Simulation summary

[r²SCAN] melt-quenched amorphous InGaZnO4 (quench rate 270 K/ps), Ga atom (bonded to 5 O; 3.61 Å from the defect) at interstitial H (charge +1; as a hydroxyl; nearest metals Ga at 2.5 Å, In at 2.7 Å, Zn at 3.0 Å, In at 3.2 Å and Ga at 3.6 Å) (remark: not checked against measurements; a learned potential made the glass; without the cell's charged background, about 0.2 eV higher per unit of positive charge; with the core hole its sign may differ): ΔE_B(Ga 1s, initial state) with respect to the pristine-film Ga average = -0.13 eV, change in the atom's initial-state Ga 1s binding energy on introducing the defect = -0.13 eV
[r²SCAN] amorphous Ga2O3, Ga atom (bonded to 4 O; 3.70 Å from the defect) at an O vacancy (charge 0; the missing O was bonded to 3 Ga; nearest metals Ga at 1.7 Å, Ga at 1.9 Å, Ga at 3.1 Å, Ga at 3.2 Å and Ga at 3.7 Å) (remark: not checked against measurements; a learned potential made the glass; includes a lasting rearrangement of the glass; with the core hole its sign may differ): ΔE_B(Ga 1s, initial state) with respect to the pristine-film Ga average = -0.01 eV, change in the atom's initial-state Ga 1s binding energy on introducing the defect = 0.09 eV